First-principles data

bixbyite In2O3 [Ia-3], Ag on In's site, in its lowest form at each charge; DD-r2SCAN (remark: not checked against measurements); relaxation volume (charge +1, Fermi level at the valence band top): -2.3 Å³; relaxation volume (charge +1, Fermi level at the conduction band bottom): 3.4 Å³
ZnO, silver-lithium pair (Ag_{Zn}–Li_{i}), lowest-energy configuration for each charge state; r²SCAN (remark: not checked against measurements); relaxation volume (charge +1, Fermi level at the valence band top): 12.4 Å³; relaxation volume (charge +1, Fermi level at the conduction band bottom): 14.0 Å³; slope of the formation energy with tensile biaxial strain in the (001) plane (charge +1, Fermi level at the valence band top): -90 meV/%; slope of the formation energy with tensile strain under uniaxial stress along [100] (charge +1, Fermi level at the valence band top, minimum over orientations): -41 meV/%; slope of the formation energy with tensile strain under uniaxial stress along [100] (charge +1, Fermi level at the valence band top, maximum over orientations): -15 meV/%
ferroelectric orthorhombic HfO2, chromium interstitial, in the lowest-energy configuration along its migration path; HSE (remark: not checked against measurements); relaxation volume (charge 0): 10.8 Å³
α-Al2O3, zirconium-zirconium pair (Zr_{Al}–Zr_{Al}), lowest-energy configuration for each charge state; DD-r2SCAN (remark: not checked against measurements); relaxation volume (charge -1, Fermi level at the valence band top): 26.5 Å³; relaxation volume (charge -1, Fermi level at the conduction band bottom): 18.5 Å³
4H-SiC [P63mc], Sc on Si's site next to vanadium (V, which isn't a vacancy) on Si's site, in its lowest form at each charge; r²SCAN (remark: not checked against measurements); relaxation volume (charge 0): 11.5 Å³; slope of the formation energy with tensile biaxial strain in the (001) plane (charge 0): -370 meV/%; slope of the formation energy with tensile strain under uniaxial stress along [100] (charge 0, minimum over orientations): -153 meV/%; slope of the formation energy with tensile strain under uniaxial stress along [100] (charge 0, maximum over orientations): -137 meV/%
zircon (ZrSiO4), phosphorus-phosphorus pair (P_{Si}–P_{Si}), lowest-energy configuration for each charge state; DD-r2SCAN (remark: not checked against measurements); relaxation volume (charge 0): 2.8 Å³; slope of the formation energy with tensile biaxial strain in the (001) plane (charge 0): -21 meV/%; slope of the formation energy with tensile strain under uniaxial stress along [100] (charge 0, minimum over orientations): -16 meV/%; slope of the formation energy with tensile strain under uniaxial stress along [100] (charge 0, maximum over orientations): -5 meV/%
MgO, lithium-sodium pair (Li_{Mg}–Na_{Mg}), lowest-energy configuration for each charge state; DD-r2SCAN (remark: the pair may not be bound; not checked against measurements); relaxation volume (charge -2, Fermi level at the valence band top): 7.3 Å³; relaxation volume (charge -2, Fermi level at the conduction band bottom): -13.5 Å³; slope of the formation energy with tensile biaxial strain in the (001) plane (charge -2, Fermi level at the valence band top, minimum over orientations): -121 meV/%; slope of the formation energy with tensile biaxial strain in the (001) plane (charge -2, Fermi level at the valence band top, maximum over orientations): -112 meV/%; slope of the formation energy with tensile strain under uniaxial stress along [110] (charge -2, Fermi level at the valence band top, minimum over orientations): -61 meV/%; slope of the formation energy with tensile strain under uniaxial stress along [110] (charge -2, Fermi level at the valence band top, maximum over orientations): -52 meV/%
alpha-quartz SiO2 [P3221], Al on Si's site next to interstitial H, in its lowest form at each charge; r²SCAN (remark: not checked against measurements); relaxation volume (charge 0): 10.6 Å³; slope of the formation energy with tensile biaxial strain in the (001) plane (charge 0): -51 meV/%; slope of the formation energy with tensile strain under uniaxial stress along [100] (charge 0, minimum over orientations): -39 meV/%; slope of the formation energy with tensile strain under uniaxial stress along [100] (charge 0, maximum over orientations): -3 meV/%
wurtzite GaN [P63mc], S on N's site next to a vacancy of Ga, in its lowest form at each charge; HSE (remark: not checked against measurements); relaxation volume (charge 0): 9.4 Å³; slope of the formation energy with tensile biaxial strain in the (001) plane (charge 0): -168 meV/%; slope of the formation energy with tensile strain under uniaxial stress along [100] (charge 0, minimum over orientations): -72 meV/%; slope of the formation energy with tensile strain under uniaxial stress along [100] (charge 0, maximum over orientations): -28 meV/%
Cu2Al3 [P-3m1], oxygen-vacancy pair (O_{i}–V_{Al}), vacancy at the 1a Wyckoff position of Al; r²SCAN (remark: only metastable, as the same atoms are lower as a pair); relaxation volume (180-site supercell): 2.8 Å³; distance from the defect atom to the nearest Al atom: 1.81 Å; distance from the O defect atom to the center of the vacant site: 2.40 Å; Bader charge of the O defect atom: -1.79 e
bixbyite Sc2O3, nitrogen-hydrogen pair (N_{O}–H_{i}), lowest-energy configuration for each charge state; HSE (remark: the pair may not be bound; not checked against measurements); relaxation volume (charge +3, Fermi level at the valence band top): 10.0 Å³; relaxation volume (charge +3, Fermi level at the conduction band bottom): 13.9 Å³
CoSi [P2_13], H bound to the Co vacancy, H coordinated by 2 Co and 1 Si; r²SCAN (remark: rough, from a coarse k-mesh); relaxation volume: -0.5 Å³
GaAs, helium interstitial, in the lowest-energy configuration along its migration path; HSE (remark: the same calculation in r2SCAN missed its lab check); relaxation volume (charge 0): 4.2 Å³
beta-Ga2O3 [C2/m], fluorine-iron pair (F_{O}–Fe_{Ga}), lowest-energy configuration for each charge state; r²SCAN (remark: not checked against measurements); relaxation volume (charge 0): 5.1 Å³
wurtzite BeO [P63mc], interstitial S, in the lowest form on its migration path; r²SCAN (remark: not checked against measurements); relaxation volume (charge -2, Fermi level at the valence band top): 31.8 Å³; relaxation volume (charge -2, Fermi level at the conduction band bottom): 16.0 Å³
cubic Y2O3 [Ia-3], germanium-hafnium pair (Ge_{Y}–Hf_{Y}), lowest-energy configuration for each charge state; r²SCAN (remark: not checked against measurements); relaxation volume (charge -2, Fermi level at the valence band top): 4.1 Å³; relaxation volume (charge -2, Fermi level at the conduction band bottom): -4.6 Å³; slope of the formation energy with tensile biaxial strain in the (001) plane (charge -2, Fermi level at the valence band top, minimum over orientations): -106 meV/%; slope of the formation energy with tensile biaxial strain in the (001) plane (charge -2, Fermi level at the valence band top, maximum over orientations): 7 meV/%; slope of the formation energy with tensile strain under uniaxial stress along [110] (charge -2, Fermi level at the valence band top, minimum over orientations): -56 meV/%; slope of the formation energy with tensile strain under uniaxial stress along [110] (charge -2, Fermi level at the valence band top, maximum over orientations): 55 meV/%
Ge, carbon-indium pair (C_{Ge}–In_{Ge}), lowest-energy configuration for each charge state; DD-r2SCAN; relaxation volume (charge -1, Fermi level at the valence band top): -16.0 Å³; relaxation volume (charge -1, Fermi level at the conduction band bottom): -23.7 Å³; slope of the formation energy with tensile biaxial strain in the (001) plane (charge -1, Fermi level at the valence band top): 96 meV/%; slope of the formation energy with tensile strain under uniaxial stress along [110] (charge -1, Fermi level at the valence band top, minimum over orientations): 40 meV/%; slope of the formation energy with tensile strain under uniaxial stress along [110] (charge -1, Fermi level at the valence band top, maximum over orientations): 54 meV/%
monoclinic ZrO2 [P21/c], Nb on Zr's site next to Sr on Zr's site, in its lowest form at each charge; r²SCAN (remark: not checked against measurements); relaxation volume (charge -2, Fermi level at the valence band top): 11.5 Å³; relaxation volume (charge -2, Fermi level at the conduction band bottom): 11.3 Å³
ordered Hf0.5Zr0.5O2 [Pc], silicon-tantalum pair (Si_{Hf}–Ta_{Hf}), alloy with ordered site occupancies, energetically preferred defect structure taken separately for each charge; r²SCAN (remark: not checked against measurements); relaxation volume (charge +1, Fermi level at the valence band top): -2.0 Å³; relaxation volume (charge +1, Fermi level at the conduction band bottom): 0.1 Å³; slope of the formation energy with tensile biaxial strain in the (001) plane (charge +1, Fermi level at the valence band top): -66 meV/%; slope of the formation energy with tensile strain under uniaxial stress along [100] (charge +1, Fermi level at the valence band top): -95 meV/%
zinc-blende AlAs [F-43m], Cr on Al's site, in its lowest form at each charge; HSE (remark: not checked against measurements); relaxation volume (charge -1, Fermi level at the valence band top): 4.9 Å³; relaxation volume (charge -1, Fermi level at the conduction band bottom): 8.3 Å³; slope of the formation energy with tensile biaxial strain in the (001) plane (charge -1, Fermi level at the valence band top, minimum over orientations): -79 meV/%; slope of the formation energy with tensile biaxial strain in the (001) plane (charge -1, Fermi level at the valence band top, maximum over orientations): 3 meV/%; slope of the formation energy with tensile strain under uniaxial stress along [110] (charge -1, Fermi level at the valence band top, minimum over orientations): -38 meV/%; slope of the formation energy with tensile strain under uniaxial stress along [110] (charge -1, Fermi level at the valence band top, maximum over orientations): 2 meV/%
Ta2N [P-31m], He migration by the interstitial mechanism, at the highest saddle for diffusion in three dimensions, He next to 4 Ta and 3 N; r²SCAN (remark: rough, from a coarse k-mesh); relaxation volume: 5.9 Å³
cubic CaF2, lanthanum-vacancy pair (La_{Ca}–V_{F}), lowest-energy configuration for each charge state; DD-r2SCAN (remark: not checked against measurements); relaxation volume (charge +1, Fermi level at the valence band top): 10.5 Å³; relaxation volume (charge +1, Fermi level at the conduction band bottom): 21.9 Å³
GaP, magnesium-vacancy pair (Mg_{Ga}–V_{P}), lowest-energy configuration for each charge state; r²SCAN (remark: not checked against measurements); relaxation volume (charge 0): -7.1 Å³; slope of the formation energy with tensile biaxial strain in the (001) plane (charge 0, minimum over orientations): 45 meV/%; slope of the formation energy with tensile biaxial strain in the (001) plane (charge 0, maximum over orientations): 45 meV/%; slope of the formation energy with tensile strain under uniaxial stress along [110] (charge 0, minimum over orientations): 17 meV/%; slope of the formation energy with tensile strain under uniaxial stress along [110] (charge 0, maximum over orientations): 27 meV/%